TASK gives an O vacancy with 2 neighboring O replaced by 2 N, near the a-SiO2/a-InGaZnO4 interface (0.3 Å into the amorphous SiO2 from interface 1) (remark: one site in one model; a metastable level in HSE06; involves a charge at which two N have bonded as N2 or its anion; the defect moves or rebonds away from this site; includes a wider rearrangement of the stack; an unsure charge correction; the same calculation in HSE06 missed its lab check) a transition level above valence band of amorphous InGaZnO4 (+4/+3) of 1.49 eV and a transition level above valence band of amorphous InGaZnO4 (+3/+2) of 2.23 eV.
PBEsol predicts that the band of the symmetric Si-C stretch of CH3 bonded to Si (one mode per cell) at the reacting site after the step O-H* + SiMe3(NMe2) → O-SiMe3* + HNMe2 on hydroxylated α-Al2O3(1-102) surface with 4.1 terminal and 4.1 bridging OH groups per nm² (1.2 nm² cell) (remark: not checked against measurements; the product may have lower forms) has an infrared intensity (per cell, field normal to the surface) of 0.7 km/mol.
HISS gives a missing In atom near the interface of Al2O3 on In0.5Ga0.5As(001) terminated by cations (3.3 Å into the In0.5Ga0.5As from interface 2, the lower cation-terminated (001) face of In0.5Ga0.5As against Al2O3, at a site bonded to 4 As, Fermi level at the VBM of In0.5Ga0.5As, against tetragonal In) (remark: one site in one model; the defect moves or rebonds away from this site; not converged with the cell's size; a hybrid's energy for a metal is a doubtful reference; not checked against measurements) a formation energy (charge +3) of 1.68 eV.
LAK on r2SCAN geometries predicts that an O atom (bonded to 1 In, 1 Ga and 2 Zn; 3.65 Å from the defect) at interstitial H (charge +1; as a hydroxyl; nearest metals Zn at 2.4 Å, Zn at 2.4 Å, In at 2.5 Å, In at 2.6 Å and In at 2.7 Å) in non-crystalline In–Ga–Zn oxide with [In]:[Ga]:[Zn] = 2:1:3 (remark: such values missed their lab check; a learned potential made the glass; the sign means little, as η is near 1) has a quadrupole coupling C_Q of ¹⁷O of 1.77 MHz.
DD-r2SCAN gives F on O's site in hexagonal La2O3 (space group P-3m1) (on the O site with 6 La neighbours at a mean 2.73 Å, net spin 0 μB at charge +1 and 1 μB at charge 0) (remark: the host also self-traps holes; such values missed their lab check) an emission width at 0 K (hole capture at charge 0) of 0.49 eV.
r2SCAN+rVV10 gives a (0001)-cut slab of B4 (wurtzite, P63mc) ZnO with 7 cationic layers and vacuum on both sides (2×2 cell, with 2 × (OH⁻ added on the positive face and H⁺ added on the negative face), doped with 1 Ga for Zn and 1 N for O per 36 Å² cell, dopants in the outermost cation layer at the polarization's negative face) (remark: this method missed its lab check) a segregation energy from the film's middle (negative if favorable) of -1.267 eV per Ga.
PBE0-D3(BJ)//ωB97X-D3(BJ) predicts that the reactant-side complex along the gas-phase abstraction path from Ti(CH3)Cl3 + NH2 to Ti(CH2)Cl3 + NH3 (doublet) (remark: not checked against measurements) has an enthalpy at 298 K relative to the separated reactants of -66.8 kJ/mol.
HSE06 gives the C_O-Mg_Zr complex in monoclinic zirconia (charge +1, spin 1/2, on the O site with 3 Zr at a mean 2.09 Å, about C1 symmetry, nucleus: Zr with 6 O at 2.02 to 2.33 Å and 1 C at 2.36 Å, 2.36 Å from the atom with the most spin) (remark: this charge is never the stable one; the isotropic part is numerically unsure by about 3 MHz; the isotropic part lacks core polarization) a principal ⁹¹Zr hyperfine value (smallest in size) of 1.06 MHz, a principal ⁹¹Zr hyperfine value (middle in size) of 7.79 MHz and a principal ⁹¹Zr hyperfine value (largest in size) of -15.9 MHz.
RPBE on rescaled r2SCAN geometries predicts that a freestanding 0.45 nm thick membrane with (0001) surface orientation, made of hexagonal rhenium (space group No. 194) (2 atomic layers) (remark: this method missed its lab check on elements' work functions) has a work function of 4.59 eV.
r2SCAN with HSE06 band edges predicts that the point defect Er_Y in rhombohedral yttrium oxyfluoride (space group No. 166) (remark: the carriers may be the host's own; a charge may not be stable; the host's gap may be too narrow; the carriers probably lie mostly on the host's atoms; 4f levels left out) has a transition level above valence band (0/-1) of 6.26 eV and a transition level below conduction band (0/-1) of 0.38 eV.
HSE06 on r2SCAN geometries gives an O atom (bonded to 1 Ga and 2 Zn; 3.75 Å from the defect) at an O vacancy (charge +2; the missing O was bonded to 2 Ga and 1 Zn; nearest metals Zn at 2.0 Å, Ga at 2.4 Å, Ga at 3.0 Å, Zn at 3.5 Å and In at 3.6 Å) in non-crystalline In–Ga–Zn oxide with [In]:[Ga]:[Zn] = 1:4:1 (remark: such values missed their lab check; a learned potential made the glass) a quadrupole coupling C_Q of ¹⁷O of 4.69 MHz.
binary-encounter-Bethe (BEB) theory on G0W0 levels//ωB97X-D3(BJ) gives gaseous LaCp2 (name: bis(cyclopentadienyl)lanthanum) (remark: not checked against measurements) a total electron-impact ionization cross section at 8 eV of 2.06 Å², a total electron-impact ionization cross section at 10 eV of 4.31 Å², a total electron-impact ionization cross section at 12 eV of 6.53 Å², a total electron-impact ionization cross section at 15 eV of 10.7 Å², a total electron-impact ionization cross section at 20 eV of 17.1 Å² and a total electron-impact ionization cross section at 30 eV of 25.9 Å².